[Zn(C2H2N3)(H2O)5]+ in water (octahedral, singlet, ligand bound by 1 ring N; ligand, in any protonation state: 1,2,3-triazole) was studied in ωB97M-V/SMD//B3LYP-D4 with no outer waters, where its Wiberg bond index (WBI) for Zn–N(ligand ring) equals 0.19, its lowest Zn–O(H2O) WBI equals 0.09 and its largest Zn–O(water) Wiberg bond index equals 0.12.